We ran HSE06 on monoclinic AgGe₂Te₃ (C2/m) (C2/m ordering) (remark: doubtful: it includes the strain energy of another functional's geometry) and found that its formation energy is 0.0 eV per atom. We ran PET-OMat-S (machine-learned potential) on NaAgPbSe2 (P2/c) and found that its formation energy is -0.5 eV per atom. We ran r2SCAN+D3(BJ) on C10H4Bi2S2 (P21/c) and found that its volume is 14 Å³ per atom. We ran PET-OMat-S (machine-learned potential) on YFeIn5 (P4/mmm) (remark: not the ground state) and found that its lowest optical phonon at the zone centre (negative if imaginary) is 64.18 cm⁻¹. When MgTaRh2 (P4/mmm) is calculated with r²SCAN (remark: doubtful: it relaxed to a cell whose proportions differ from the given one's by over 8%), the reflectance at 589 nm is 44.15 %, the refractive index at 589 nm is 3.194, the extinction coefficient at 589 nm is 2.299, the refractive index at 193 nm is 1.466 and the extinction coefficient at 193 nm is 2.532. When C4H2N4S4 (C2/c) (at 3 GPa) is calculated with r2SCAN+D3(BJ)-ATM (remark: doubtful), the hole mass (harmonic mean over directions) is 2.424 m_e. We ran PBEsol+DMFT on Fe4ZnGa3 (R-3m) (-2.4% uniaxial strain along [1-100], other dimensions held) and found that its theoretical band gap is 0.0 eV. We ran HSE06 on monoclinic In₃Al₂PSb₄ (C2) and found that its theoretical band gap is 1.1 eV.